First-principles data

(101̄0) wurtzite magnesium telluride surface, 11.9 Å thick; HSE06@PBE; E_vac − E_VBM: 6.34 eV
Si₅C (I4̄m2), neutral C-site vacancy (VC), 30-atom cell, Si-rich growth conditions; RPBE (remark: doubtful: it includes the strain energy of another functional's geometry); formation energy E_f: 2.14 eV
tetragonal lead titanate (P4mm), N substitutional on O (NO) (1-fold site), x_N = 5.56%; PBEsol+U; calculated max. energy gap near E_F: 2.192 eV; calculated E_gap (HOMO-LUMO): 0.000 eV
SiGeO₄ (Cmmm), neutral Ge-site vacancy (VGe), 24 atoms per supercell, pure elements as reference; PBEsol+D3 (remark: doubtful: it includes the strain energy of another functional's geometry); formation energy E_f: 10.41 eV
(112̄0) zinc silicon nitride surface (R3m), 6.2 Å thick; PET-MAD-S 1.6 (machine-learned potential); E_surf: 1.26 J/m²
W, (111) film, about 7 Å thick, with Fe for the outermost W; PBE; net magnetization: 0.57 μB per atom
SnGe₂Si₃N₈ (C2), Ga substitutional on Si (GaSi) (site 1 of 2), 1 of 6 replaced; SevenNet-l3i5+D3(BJ) (machine-learned potential); substitution energy: 2.95 eV
NaIn (Fd-3m); PBEsol; electronic density of states near the Fermi level (within about 0.2 eV): 0.264 states/eV per atom; avg. Fermi velocity v_F: 7.361 10⁵ m/s